First-principles data

MgBiO2Cl (P21/m) by DFT-HSE06 -> calculated VBM–CBM gap 4.76 eV
TiPb3O5 (P1) by DFT-HSE06 -> calculated VBM–CBM gap 3.53 eV
ZrLi2F6 (P-31m) by TASK -> calculated VBM–CBM gap 8.41 eV
cubic Ca3AsN by r2SCAN+rVV10 -> calculated VBM–CBM gap 1.04 eV